compound, space group, case, theory, remark, A_iso(⁶⁹Ga) [MHz], axial hyperfine coupling constant b of ⁶⁹Ga (with A∥ = a + 2b) [MHz]
wurtzite GaN, P63mc, "As on N's site next to Li on Ga's site, charge -1, spin 1/2, about C3v symmetry, nucleus: Ga with 4 N at 1.96 to 1.97 Å, 3.49 Å from the atom with the most spin", DD-PBE0 on HSE06 geometries, the isotropic part lacks core polarization, -1.98, 0.31
beta-gallia, -, "Fe–Li defect pair (FeGa–LiGa), charge +1, spin 3, on the Ga site with 4 O at a mean 1.84 Å and the Ga site with 6 O at a mean 2.00 Å, about C1 symmetry, nucleus: Ga with 4 O at 1.82 to 1.90 Å, 5.42 Å from the atom with the most spin", PBEsol on HSE06 geometries, not a gapped ground state in this method; the isotropic part lacks core polarization, -12.2, 0.23